DFT results

crystal  symmetry  case  theory  strain energy [meV/atom]  uniaxial normal stress (compression negative) [GPa]
kesterite Cu2Se4SnZn  I-4, #82  -3% uniaxial strain along [100], other dimensions held  r2SCAN  6.011  -2.708